| Compound | Space group | Method | Result |
|---|---|---|---|
| Ga4Ir3NiY2 | #115 | r2SCAN | unscreened Drude plasma frequency ħω_p 4.23 eV; minimum unscreened plasma energy over polarizations 3.34 eV; lowest volume plasmon energy E_p 15.06 eV; LSPR quality factor −ε′/ε″ (λ = 633 nm) 0.15; solar absorptance at zero transmittance 39 %; luminous transmittance of a 10 nm thick film 25 % |
| Rh2Mg5Y | #71 | r2SCAN | unscreened Drude plasma frequency ħω_p 4.67 eV; minimum unscreened plasma energy over polarizations 4.50 eV; lowest volume plasmon energy E_p 11.14 eV; LSPR quality factor −ε′/ε″ (λ = 633 nm) 0.92; solar absorptance at zero transmittance 30 %; luminous transmittance of a 10 nm thick film 34 % |
| IrRhBaAs2 | #119 | r2SCAN | unscreened Drude plasma frequency ħω_p 4.07 eV; lowest volume plasmon energy E_p 13.67 eV; solar absorptance at zero transmittance 54 %; luminous transmittance of a 10 nm thick film 36 %; width of the hyperbolic frequency range 0.00 eV; average imaginary part of the interband relative permittivity (800–2500 nm) 15 |
| Ir6Nb7 | #166 | r2SCAN | unscreened Drude plasma frequency ħω_p 2.88 eV; minimum unscreened plasma energy over polarizations 2.74 eV; lowest volume plasmon energy E_p 15.99 eV; solar absorptance at zero transmittance 37 %; luminous transmittance of a 10 nm thick film 14 %; width of the hyperbolic frequency range 0.00 eV |
| Sn4PdIr3La2 | #115 | r2SCAN | unscreened Drude plasma frequency ħω_p 3.79 eV; minimum unscreened plasma energy over polarizations 2.11 eV; lowest volume plasmon energy E_p 14.14 eV; LSPR quality factor −ε′/ε″ (λ = 633 nm) 0.11; solar absorptance at zero transmittance 43 %; luminous transmittance of a 10 nm thick film 36 % |
| InMgSc | #194 | r2SCAN | unscreened Drude plasma frequency ħω_p 3.00 eV; minimum unscreened plasma energy over polarizations 2.67 eV; lowest volume plasmon energy E_p 12.61 eV; solar absorptance at zero transmittance 44 %; luminous transmittance of a 10 nm thick film 21 %; width of the hyperbolic frequency range 0.00 eV |
| AlMg | #88 | r2SCAN | unscreened Drude plasma frequency ħω_p 4.97 eV; minimum unscreened plasma energy over polarizations 4.35 eV; lowest volume plasmon energy E_p 13.13 eV; LSPR quality factor −ε′/ε″ (λ = 633 nm) 0.72; solar absorptance at zero transmittance 24 %; luminous transmittance of a 10 nm thick film 10 % |
| NbTa2P | #63 | r2SCAN | unscreened Drude plasma frequency ħω_p 3.93 eV; minimum unscreened plasma energy over polarizations 3.87 eV; lowest volume plasmon energy E_p 21.50 eV; solar absorptance at zero transmittance 41 %; luminous transmittance of a 10 nm thick film 20 %; width of the hyperbolic frequency range 0.00 eV |
| Au4PdMg5 | #123 | r2SCAN | unscreened Drude plasma frequency ħω_p 7.90 eV; minimum unscreened plasma energy over polarizations 7.44 eV; lowest volume plasmon energy E_p 14.22 eV; LSPR quality factor −ε′/ε″ (λ = 633 nm) 2.4; solar absorptance at zero transmittance 15 %; luminous transmittance of a 10 nm thick film 29 % |
| BaLaTe2 | P63/mmc | r2SCAN+rVV10 | unscreened Drude plasma frequency ħω_p 3.06 eV; minimum unscreened plasma energy over polarizations 2.94 eV; lowest volume plasmon energy E_p 1.35 eV; width Δ(ħω) of the transparency band above the plasmon 0.00 eV; solar absorptance at zero transmittance 70 %; luminous transmittance of a 10 nm thick film 83 % |
| In2MgCa | #62 | r2SCAN | unscreened Drude plasma frequency ħω_p 2.99 eV; minimum unscreened plasma energy over polarizations 2.61 eV; lowest volume plasmon energy E_p 11.35 eV; LSPR quality factor −ε′/ε″ (λ = 633 nm) 0.29; solar absorptance at zero transmittance 35 %; luminous transmittance of a 10 nm thick film 14 % |
| IrCa2Si | #160 | r2SCAN+rVV10 | unscreened Drude plasma frequency ħω_p 4.48 eV; minimum unscreened plasma energy over polarizations 2.95 eV; lowest volume plasmon energy E_p 8.85 eV; LSPR quality factor −ε′/ε″ (λ = 633 nm) 0.18; solar absorptance at zero transmittance 43 %; luminous transmittance of a 10 nm thick film 42 % |